Calculated properties

CH3CHCHC adsorbed on Ni(111) was studied in rev-vdW-DF2, where its shortest bond from adsorbate C to surface Ni equals 1.84 Å, its longest C-C bond length within the adsorbate equals 1.51 Å and its longest C-H bond length within the adsorbate equals 1.11 Å.

adsorbed CH2N(C)CH2 on the Ni-terminated (100) surface of δ-Ni2Si (axis convention b < a < c) was studied in rev-vdW-DF2, where its shortest bond from adsorbate C to surface Ni equals 1.93 Å, its shortest bond from adsorbate C to surface Si equals 1.95 Å, its longest C-N bond length within the adsorbate equals 1.44 Å and its C-H bond length within the adsorbate equals 1.10 Å.

Within rev-vdW-DF2, CCHCHCHCCC adsorbed on Al/Ni-terminated NiAl(110) is found to have a shortest bond from adsorbate C to surface Ni of 1.93 Å, a shortest bond from adsorbate C to surface Al of 2.09 Å and a longest C-C bond length within the adsorbate of 1.42 Å.